Compound, Space group, Method, Remark, Result
tetragonal Li2CdSiSe4, I-42m, PET-OMAD-S (machine-learned potential), -, Voigt–Reuss–Hill shear modulus 14.84 GPa; Hill-averaged Young's modulus 39.26 GPa; single-crystal elastic constant C11 55.38 GPa; single-crystal elastic constant C12 35.60 GPa; single-crystal elastic constant C13 27.24 GPa; single-crystal elastic constant C33 45.26 GPa
trigonal MgLaAlPb2, P3m1, PET-OMat-S (machine-learned potential), -, Voigt–Reuss–Hill shear modulus 17.25 GPa; Hill-averaged Young's modulus 45.70 GPa; single-crystal elastic constant C11 71.30 GPa; single-crystal elastic constant C12 25.55 GPa; single-crystal elastic constant C13 32.69 GPa; single-crystal elastic constant C33 67.27 GPa
AuGaTe2, I-42d, BEEF-vdW, -, Voigt–Reuss–Hill shear modulus 17.09 GPa; Hill-averaged Young's modulus 45.13 GPa; single-crystal elastic constant C11 57.36 GPa; single-crystal elastic constant C12 34.76 GPa; single-crystal elastic constant C13 34.77 GPa; single-crystal elastic constant C33 53.50 GPa
tetragonal PtAuSn4, P4/mmm, PET-OMat-S (machine-learned potential), -, Voigt–Reuss–Hill shear modulus 4.74 GPa; Hill-averaged Young's modulus 13.91 GPa; single-crystal elastic constant C11 77.54 GPa; single-crystal elastic constant C12 72.12 GPa; single-crystal elastic constant C13 59.72 GPa; single-crystal elastic constant C33 84.57 GPa
rhombohedral Na2AgTlCl6, R3, PET-OMat-S (machine-learned potential), -, Voigt–Reuss–Hill shear modulus 7.36 GPa; Hill-averaged Young's modulus 20.17 GPa; single-crystal elastic constant C11 36.81 GPa; single-crystal elastic constant C12 21.89 GPa; single-crystal elastic constant C13 20.14 GPa; single-crystal elastic constant C33 36.24 GPa
orthorhombic Hf3Pb, Cmcm, SevenNet-0 (machine-learned potential), doubtful, Voigt–Reuss–Hill shear modulus 17.20 GPa; Hill-averaged Young's modulus 48.96 GPa; ν_VRH 0.423; polycrystalline longitudinal sound velocity 3.077 km s⁻¹; polycrystalline transverse sound velocity 1.121 km s⁻¹; Debye temperature from elastic wave velocities 134.2 K
trigonal Ga5AlP4As2, P3m1, PET-OMat-S (machine-learned potential), -, Voigt–Reuss–Hill shear modulus 40.46 GPa; Hill-averaged Young's modulus 99.92 GPa; single-crystal elastic constant C11 120.6 GPa; single-crystal elastic constant C12 34.69 GPa; single-crystal elastic constant C13 27.59 GPa; single-crystal elastic constant C33 144.6 GPa
ScBa2TaO6, Amm2, PET-MAD-S 1.6+D3(BJ) (machine-learned potential), -, Voigt–Reuss–Hill shear modulus 82.99 GPa; Hill-averaged Young's modulus 205.1 GPa; ν_VRH 0.236; polycrystalline longitudinal sound velocity 5.809 km s⁻¹; polycrystalline transverse sound velocity 3.415 km s⁻¹; Debye temperature from elastic wave velocities 468.5 K
CuIn3Sb2S2, P-4m2, SevenNet-l3i5 (machine-learned potential), -, Voigt–Reuss–Hill shear modulus 14.67 GPa; Hill-averaged Young's modulus 40.08 GPa; single-crystal elastic constant C11 74.73 GPa; single-crystal elastic constant C12 37.34 GPa; single-crystal elastic constant C13 43.34 GPa; single-crystal elastic constant C33 54.93 GPa
cubic MgWF6, Fm-3m, LDA, -, Voigt–Reuss–Hill shear modulus 32.76 GPa; Hill-averaged Young's modulus 88.49 GPa; single-crystal elastic constant C11 256.8 GPa; single-crystal elastic constant C12 19.56 GPa; single-crystal elastic constant C44 8.24 GPa; ν_VRH 0.350
tetragonal KCdP, P4/nmm, PET-OMat-S+D3(BJ) (machine-learned potential), -, Voigt–Reuss–Hill shear modulus 18.70 GPa; Hill-averaged Young's modulus 47.61 GPa; single-crystal elastic constant C11 73.03 GPa; single-crystal elastic constant C12 16.55 GPa; single-crystal elastic constant C13 20.31 GPa; single-crystal elastic constant C33 55.48 GPa
tetragonal ordered Ta0.25Nb1.75Pt, I4mm, PET-OMat-S (machine-learned potential), -, Voigt–Reuss–Hill shear modulus 51.81 GPa; Hill-averaged Young's modulus 142.7 GPa; highest phonon frequency at q = 0 for the cell used in the calculation 224.2 cm⁻¹; alloy formation enthalpy from the P4/nmm parent compounds Nb2Pt and Ta2Pt 5.962 meV/atom; ν_VRH 0.377; polycrystalline longitudinal sound velocity 4.546 km s⁻¹
Nb2Mo2VCr3C4, I4mm, SevenNet-0 (machine-learned potential), -, Voigt–Reuss–Hill shear modulus 70.47 GPa; Hill-averaged Young's modulus 195.0 GPa; highest phonon frequency at q = 0 for the cell used in the calculation 730.8 cm⁻¹; alloy formation enthalpy from the P4mm parent compounds NbMoCr2C2 and NbMoV2C2 -0.183 meV/atom; ν_VRH 0.384; polycrystalline longitudinal sound velocity 6.930 km s⁻¹
orthorhombic Y3GaSe2, Immm, PET-OMAD-S (machine-learned potential), -, Voigt–Reuss–Hill shear modulus 37.95 GPa; Hill-averaged Young's modulus 96.47 GPa; ν_VRH 0.271; polycrystalline longitudinal sound velocity 4.575 km s⁻¹; polycrystalline transverse sound velocity 2.565 km s⁻¹; Debye temperature from elastic wave velocities 295.8 K
tetragonal TaTi3C2N2, P4/mmm, GFN1-xTB (tight binding), -, Voigt–Reuss–Hill shear modulus 160.2 GPa; Hill-averaged Young's modulus 401.2 GPa; single-crystal elastic constant C11 566.0 GPa; single-crystal elastic constant C12 119.2 GPa; single-crystal elastic constant C13 132.7 GPa; single-crystal elastic constant C33 525.1 GPa
rhombohedral Sr2CuO2I, R-3m, LDA, -, Voigt–Reuss–Hill shear modulus 20.60 GPa; Hill-averaged Young's modulus 55.15 GPa; single-crystal elastic constant C11 91.99 GPa; single-crystal elastic constant C12 46.26 GPa; single-crystal elastic constant C13 36.45 GPa
hexagonal Mg3Pd2AuGa3, P-62m, PET-OMat-S (machine-learned potential), -, Voigt–Reuss–Hill shear modulus 32.28 GPa; Hill-averaged Young's modulus 85.28 GPa; single-crystal elastic constant C11 145.2 GPa; single-crystal elastic constant C12 64.24 GPa; single-crystal elastic constant C13 65.33 GPa; single-crystal elastic constant C33 77.48 GPa
tetragonal ScZrP2, I4_1/amd, PET-OMAD-S (machine-learned potential), -, Voigt–Reuss–Hill shear modulus 66.68 GPa; Hill-averaged Young's modulus 169.1 GPa; single-crystal elastic constant C11 305.9 GPa; single-crystal elastic constant C12 31.10 GPa; single-crystal elastic constant C13 30.92 GPa; single-crystal elastic constant C33 294.0 GPa
monoclinic ordered PbSnSe0.5S0.5Te, Pm, PET-MAD-S 1.6 (machine-learned potential), -, Voigt–Reuss–Hill shear modulus 15.81 GPa; Hill-averaged Young's modulus 39.60 GPa; highest phonon frequency at q = 0 for the cell used in the calculation 180.6 cm⁻¹; alloy formation enthalpy from the P21/m parent compounds PbSnSTe and PbSnSeTe 1.596 meV/atom; ν_VRH 0.252; polycrystalline longitudinal sound velocity 2.650 km s⁻¹
chalcopyrite BeSiN2, -, PBEsol, -, Voigt–Reuss–Hill shear modulus 175.0 GPa; Hill-averaged Young's modulus 418.9 GPa; single-crystal elastic constant C11 366.9 GPa; single-crystal elastic constant C12 150.4 GPa; single-crystal elastic constant C13 159.9 GPa
RbBaBi, P63/mmc, PBEsol, -, Voigt–Reuss–Hill shear modulus 14.01 GPa; Hill-averaged Young's modulus 34.54 GPa; single-crystal elastic constant C11 41.44 GPa; single-crystal elastic constant C12 18.24 GPa; single-crystal elastic constant C13 9.41 GPa; single-crystal elastic constant C33 38.37 GPa
monoclinic Co2PdPtNi8, C2/m, EAM (force field), -, Voigt–Reuss–Hill shear modulus 70.02 GPa; Hill-averaged Young's modulus 186.8 GPa; highest phonon frequency at q = 0 for the cell used in the calculation 305.6 cm⁻¹; alloy formation enthalpy from the Cmmm parent compounds CoPdNi4 and CoPtNi4 4.328 meV/atom; ν_VRH 0.334; polycrystalline longitudinal sound velocity 5.117 km s⁻¹
hexagonal ordered W0.4Mo0.6C, P-6m2, MACE-MPA-0 (machine-learned potential), -, Voigt–Reuss–Hill shear modulus 187.9 GPa; Hill-averaged Young's modulus 489.9 GPa; single-crystal elastic constant C11 657.6 GPa; single-crystal elastic constant C12 254.2 GPa; single-crystal elastic constant C13 273.1 GPa; single-crystal elastic constant C33 846.2 GPa
trigonal VMn3Ga2C2, P3m1, PET-OMat-S (machine-learned potential), -, Voigt–Reuss–Hill shear modulus 96.93 GPa; Hill-averaged Young's modulus 241.6 GPa; single-crystal elastic constant C11 280.6 GPa; single-crystal elastic constant C12 86.74 GPa; single-crystal elastic constant C13 106.5 GPa; single-crystal elastic constant C33 267.7 GPa
tetragonal ordered FeSi0.5Ge0.5, P4/mmm, PET-OMat-S (machine-learned potential), -, Voigt–Reuss–Hill shear modulus 91.10 GPa; Hill-averaged Young's modulus 238.9 GPa; single-crystal elastic constant C11 326.7 GPa; single-crystal elastic constant C12 174.6 GPa; single-crystal elastic constant C13 130.8 GPa; single-crystal elastic constant C33 373.6 GPa
rhombohedral AgNbO3, R-3c, PBEsol, -, Voigt–Reuss–Hill shear modulus 64.82 GPa; Hill-averaged Young's modulus 174.8 GPa; single-crystal elastic constant C11 294.6 GPa; single-crystal elastic constant C12 131.8 GPa; single-crystal elastic constant C13 155.3 GPa
Ag3Sb11, Cm, PET-OMat-S (machine-learned potential), -, Voigt–Reuss–Hill shear modulus 9.77 GPa; Hill-averaged Young's modulus 25.76 GPa; ν_VRH 0.318; polycrystalline longitudinal sound velocity 2.526 km s⁻¹; polycrystalline transverse sound velocity 1.305 km s⁻¹; Debye temperature from elastic wave velocities 133.8 K
orthorhombic NbWIr2, Pmmm, SevenNet-0 (machine-learned potential), -, Voigt–Reuss–Hill shear modulus 35.50 GPa; Hill-averaged Young's modulus 102.1 GPa; ν_VRH 0.437; polycrystalline longitudinal sound velocity 4.266 km s⁻¹; polycrystalline transverse sound velocity 1.423 km s⁻¹; Debye temperature from elastic wave velocities 192.7 K
hexagonal KInO2, P6_3/mmc, PBEsol, -, Voigt–Reuss–Hill shear modulus 49.56 GPa; Hill-averaged Young's modulus 126.7 GPa; single-crystal elastic constant C11 186.1 GPa; single-crystal elastic constant C12 73.80 GPa; single-crystal elastic constant C13 44.94 GPa
CuHg2GaSe4, I-4, PBEsol, -, Voigt–Reuss–Hill shear modulus 20.68 GPa; Hill-averaged Young's modulus 55.66 GPa; single-crystal elastic constant C11 77.56 GPa; single-crystal elastic constant C12 52.59 GPa; single-crystal elastic constant C13 51.81 GPa; single-crystal elastic constant C33 73.58 GPa
trigonal CaAlSnH, P3m1, PBEsol, -, Voigt–Reuss–Hill shear modulus 30.95 GPa; Hill-averaged Young's modulus 75.96 GPa; single-crystal elastic constant C11 117.7 GPa; single-crystal elastic constant C12 41.61 GPa; single-crystal elastic constant C13 21.94 GPa
orthorhombic TlPS3, Immm, PBEsol, -, Voigt–Reuss–Hill shear modulus 10.61 GPa; Hill-averaged Young's modulus 26.63 GPa; ν_VRH 0.255; polycrystalline longitudinal sound velocity 2.630 km s⁻¹; polycrystalline transverse sound velocity 1.507 km s⁻¹